Simulation summary

reaction Ru(Me-amd)(CO)2* → Ru(Me-amd)(CO)* + CO* on Al/Ru-terminated RuAl(110), Me-amd: N,N'-dimethylacetamidinate by harmonic transition-state theory on rev-vdW-DF2 (remark: this method missed its lab check on barriers; an earlier saddle may be higher) → log10 k_fwd (s⁻¹) at 200 °C 8.6, log10 k_fwd (s⁻¹) at 300 °C 9.1, log10 k_fwd (s⁻¹) at 400 °C 9.5, log10 of the reverse rate constant in s⁻¹ at 300 °C, per site at unit coverages 7.9
surface reaction BHCl2_ads → BCl2_ads + H_ads on single-crystal Rh(100) by harmonic transition-state theory on rev-vdW-DF2 (remark: this method missed its lab check on barriers; the saddle is mainly another motion than the bond's breaking; further bonds break past the saddle) → log10 k_fwd (s⁻¹) at 200 °C 12.7, log10 k_fwd (s⁻¹) at 300 °C 12.7, log10 k_fwd (s⁻¹) at 400 °C 12.7, log10 of the reverse rate constant in s⁻¹ at 300 °C, per site at unit coverages 9.7, log10 of the reactive sticking coefficient at 300 °C 0.0
ring-opening reaction of cyclo[C(CH3)(NCH3)N(CH3)SiH]* to adsorbed SiHC(CH3)(NCH3)2 over Co(0001) by harmonic transition-state theory on rev-vdW-DF2 (remark: this method missed its lab check on barriers; the barrier may be far too high, as the path may not begin at the reactant's lowest pose; only an estimate, as no saddle converged) → log10 k_fwd (s⁻¹) at 200 °C -14.3, log10 k_fwd (s⁻¹) at 300 °C -9.5, log10 k_fwd (s⁻¹) at 400 °C -6.1, log₁₀ of the backward rate constant kb (s⁻¹) at 300 °C -0.8
dissociation of adsorbed CCCC into adsorbed CCC and adsorbed C on the Si-terminated (112) surface of tetragonal WSi2 by harmonic transition-state theory on optB88-vdW//rev-vdW-DF2 (remark: the same calculation in rev-vdW-DF2 missed its lab check on barriers; the surface itself rearranges) → log10 k_fwd (s⁻¹) at 200 °C -0.8, log10 k_fwd (s⁻¹) at 300 °C 1.8, log10 k_fwd (s⁻¹) at 400 °C 3.7, log10 of the reverse rate constant in s⁻¹ at 300 °C, per site at unit coverages 2.2
the reaction CHC(CF3)(O)O* → CF3C(O)O* + CH* on Ir(100) by harmonic transition-state theory on r2SCAN+rVV10//rev-vdW-DF2 (remark: the same calculation in rev-vdW-DF2 missed its lab check on barriers) → log10 k_fwd (s⁻¹) at 200 °C 7.0, log10 k_fwd (s⁻¹) at 300 °C 8.2, log10 k_fwd (s⁻¹) at 400 °C 9.0, log10 of the reverse rate constant in s⁻¹ at 300 °C, per site at unit coverages -4.0
the reaction Al(C2H5)3Cl* → Al(C2H5)2Cl* + C2H5* on Al/Cu-terminated η2-CuAl(001) (axes b < c < a) by harmonic transition-state theory on r2SCAN+rVV10//rev-vdW-DF2 (remark: the same calculation in rev-vdW-DF2 missed its lab check on barriers) → log10 k_fwd (s⁻¹) at 200 °C 6.9, log10 k_fwd (s⁻¹) at 300 °C 7.8, log10 k_fwd (s⁻¹) at 400 °C 8.4, log10 of the reverse rate constant in s⁻¹ at 300 °C, per site at unit coverages 0.9
the reaction Mo(C6H6)2* → Mo(C6H6)* + C6H6* on Mo(321) precovered with 10.8 O per nm², 1.67 nm² cell by harmonic transition-state theory on rev-vdW-DF2 (remark: this method missed its lab check on clean surfaces' barriers; includes a transfer of charge that depends on the cell, and is probably overstated; an adsorbed state may be short-lived; it may split as it lands; the barrier may be far too high, as the top wasn't joined to the reactant; no saddle, as the path falls straight to the products; may be too fast, as any rise to the separated fragments isn't counted) → log10 k_fwd (s⁻¹) at 200 °C -11.6, log10 k_fwd (s⁻¹) at 300 °C -7.3, log10 k_fwd (s⁻¹) at 400 °C -4.4
reaction Ru(dmpd)2* + O* → Ru(dmpd)* + CH3C(CH2)CHC(CH3)CH2O* on Ru(0001), dmpd: 2,4-dimethylpentadienyl by harmonic transition-state theory on r2SCAN+rVV10//rev-vdW-DF2 (remark: the same calculation in rev-vdW-DF2 missed its lab check on barriers; the path may rise further; only an estimate, as no saddle converged) → log10 of the forward rate constant in s⁻¹ at 200 °C, per site at unit coverages 10.3, log10 of the forward rate constant in s⁻¹ at 300 °C, per site at unit coverages 10.5, log10 of the forward rate constant in s⁻¹ at 400 °C, per site at unit coverages 10.6, log10 of the reverse rate constant in s⁻¹ at 300 °C, per site at unit coverages -7.0
reaction Ni(CH3CH(CH3)NCHCHNC(CH3)CH3)* → Ni* + CH3CH(CH3)NCHCHNC(CH3)CH3* on Ni/Si-terminated NiSi(010) (axes b < a < c) by harmonic transition-state theory on optB88-vdW//rev-vdW-DF2 (remark: the same calculation in rev-vdW-DF2 missed its lab check on barriers; only an estimate, as no saddle converged) → log10 k_fwd (s⁻¹) at 200 °C 2.6, log10 k_fwd (s⁻¹) at 300 °C 4.5, log10 k_fwd (s⁻¹) at 400 °C 5.8, log10 of the reverse rate constant in s⁻¹ at 300 °C, per site at unit coverages 3.0
surface step Al(C2H5)3(ads) → Al(C2H5)2(ads) + C2H5(ads) on Al/Rh-terminated RhAl(110) with a preadsorbed F coverage of 9.9 nm⁻², slab area 1.01 × 10⁻¹⁴ cm² per cell by harmonic transition-state theory on optB88-vdW//rev-vdW-DF2 (remark: the same calculation in rev-vdW-DF2 missed its lab check on clean surfaces' barriers; the surface itself rearranges; the layer rearranges into a lower form than its reference; it may split as it lands; the layer has a lower arrangement that the search missed; counts from the reactant's rearranged layer; the top may be too high, as its layer is in a higher form than the reactant's; the search may have missed a lower arrangement of the layer; may include a further rebuilding of the surface; may be too fast, as any rise to the separated fragments isn't counted) → log10 k_fwd (s⁻¹) at 200 °C 11.5, log10 k_fwd (s⁻¹) at 300 °C 11.7, log10 k_fwd (s⁻¹) at 400 °C 11.8
reaction CoCp2* → Co(cyclo[CCHCHCHCH])(Cp)* + H* on Co/Si-terminated CoSi(100) precovered with 2.6 N(CH3)2 per nm², slab area 1.56 × 10⁻¹⁴ cm² per cell by harmonic transition-state theory on RPBE//rev-vdW-DF2 (remark: may be too fast, as any rise to the separated fragments isn't counted; the reactant is unbound in this method, so this means little) → log10 k_fwd (s⁻¹) at 200 °C 7.7, log10 k_fwd (s⁻¹) at 300 °C 8.5, log10 k_fwd (s⁻¹) at 400 °C 9.1
the reaction AlH(CH3)2* → Al(CH3)2* + H* on Al-terminated θ-CuAl2(001) precovered with 1.1 iPr-amd per nm², 1.83 nm² cell, iPr-amd: N,N'-diisopropylacetamidinate by harmonic transition-state theory on RPBE//rev-vdW-DF2 → log10 k_fwd (s⁻¹) at 200 °C 9.2, log10 k_fwd (s⁻¹) at 300 °C 9.9, log10 k_fwd (s⁻¹) at 400 °C 10.4, log10 of the reverse rate constant in s⁻¹ at 300 °C, per site at unit coverages 12.0, log10 of the reactive sticking probability at 300 °C, assuming no blocking by the layer -3.3